DD-RSH-CAM+SOC predicts that monoclinic CaSb2O6 [C2/m, No. 12] (on the lattice of CaV2O6) has a calculated E_g (direct) of 4.968 eV. HSE06 hybrid DFT predicts that tetragonal WO3 [P4/ncc] (-3% uniaxial strain along [110]) has a calculated E_g (direct) of 2.530 eV, an E_strain of 9.607 meV atom⁻¹ and a uniaxial stress (+ tensile, − compressive) of -8.070 GPa. In experiments on unstrained WO3 (P21/c), the smallest direct gap is 3.5 eV (direct optical gap, photoelectrochemical). vdW-DF3-opt1 predicts that tetragonal YScIn2N4 [P4mm, No. 99] (-2% biaxial strain in the (001) plane) has a calculated E_g (direct) of 0.571 eV. RS-DDH gives rhombohedral Cu2SnCl6 [R3, No. 146] (+3% biaxial strain in the (0001) plane, other dimensions held) a calculated E_g (direct) of 2.553 eV.